First-principles data

crystal  space group  system  theory  remark  result
SnPd4BaP2  P4/mmm, #123  neutral palladium on the tin site (Pd_Sn), 32 atoms per supercell, pure elements as reference  r²SCAN+SOC  doubtful: it includes the strain energy of another functional's geometry  formation energy 1.6 eV
CaBi  -  (10-10) film, about 13 Å thick, with Ba for the outermost Ca  PBEsol  -  mean distance to the nearest neighbour 3.247 Å; height between the outermost atoms 11.71 Å; distance from a replaced site to the nearest atom of the rest of the film 3.365 Å
wurtzite zinc monoselenide  P63mc, #186  zinc-site tin (Sn_Zn), site fraction 1/18  HSE06  -  substitution energy 2.3 eV
LuYO3  Cm, #8  oxygen-site nitrogen (N_O) (site 7 of 9), site fraction 1/18  PBEsol  -  net spin moment of the cell 1 μB; largest spin moment on one atom 0.563 μB
AgAu4Pd4  I4/mmm, #139  -  PBEsol  -  density of states within about 0.2 eV of the Fermi level 0.622 states/eV per atom; shear modulus (Hill average) 47.41 GPa; Young's modulus (Hill average) 130.8 GPa; elastic constant C11 268.0 GPa; elastic constant C12 118.2 GPa; elastic constant C13 159.9 GPa
MnFrCl3  P63/mmc, #194  -  PBEsol  -  largest spin moment on one atom 4.396 μB
AlCrF6  R-3, #148  -  HLE16  -  calculated band gap 1.8 eV
Mg8CaSrGe6  I4/mmm, #139  -  optB86b-vdW  doubtful: it includes the strain energy of another functional's geometry  energy of mixing from SrMg4Ge3 and CaMg4Ge3 in the P4/mmm structure 1.109 meV/atom
CrB-type LaGa  Cmcm  (100) surface, 4.5 Å film  r2SCAN  -  surface energy 1.0 J/m2
Cd4S3Se  Pmn21, #31  cadmium-site lead (Pb_Cd) (site 1 of 3), site fraction 1/16  HSE06  -  calculated widest gap near the Fermi level 1.731 eV; calculated gap between filled and empty levels 1.731 eV
MAX-phase GaV2C(11-20) slab  -  7.3 Å thick layer  r2SCAN  -  work function 3.8 eV
AlGa7N6P2  Pm, #6  neutral vacancy on the phosphorus sublattice (V_P) (next to 4 Ga), 32 atoms per supercell, pure elements as reference  PBEsol  -  formation energy 1.2 eV
AuCs2H5  I4mm, #107  -  PBEsol  doubtful  static dielectric constant 6
Ta3Au2  I4/mmm  -  PET-MAD-S 1.6 (machine-learned potential)  -  lowest optical phonon at the zone centre (negative if imaginary) 91.05 cm⁻¹
Be2SSe  P-4m2, #115  -  r²SCAN+D4  -  calculated widest gap near the Fermi level 2.949 eV; calculated gap between filled and empty levels 2.949 eV
GaCu3Pd4  I4/mmm, #139  -  rev-vdW-DF2  -  density of states within about 0.4 eV of the Fermi level 0.274 states/eV per atom
AlMn3Cr2(1 1 0) slab  P4/mmm, #123  5.9 Å thick layer  PBEsol  doubtful  mean distance to the nearest neighbour 2.379 Å; distance between the film's outermost nuclei 4.610 Å; shortest distance between two atoms 2.312 Å
vanadium(IV) oxide(1 1 0) slab  Cmcm, #63  4.7 Å thick layer  PBEsol+SOC  -  magnetic moment 0.3 μB/atom
Zn3GeTe2F6  C2, #5  neutral vacancy on the fluorine sublattice (V_F) (site 3 of 3), 36 atoms/cell  HSEsol  -  calculated widest gap near the Fermi level 1.656 eV; calculated gap between filled and empty levels 1.656 eV; net spin moment of the cell 1 μB; largest spin moment on one atom 0.179 μB
CaHfIr  P4/nmm  (100) surface, 4.5 Å film  vdW-DF-C09  -  calculated band gap 0.0 eV
La2Sn5  P2/m  Hf substituting for La (12-fold site), 1 in 8  vdW-DF2  doubtful: it includes the strain energy of another functional's geometry  substitution energy 2.5 eV
GaAg2SrGe(1 0 0) slab  I4mm, #107  4.5 Å thick layer  PBEsol  -  surface energy 0.9 J/m2
WMoSrS6  C2, #5  -  PET-OMAD-S (machine-learned potential)  -  energy of mixing from SrW2S6 and SrMo2S6 in the C2/m structure -1.213 meV/atom
Mg2Au4AgZn  P4/mmm  neutral Au-on-Ag antisite, 32-atom cell, from the pure elements  r2SCAN  -  formation energy -0.1 eV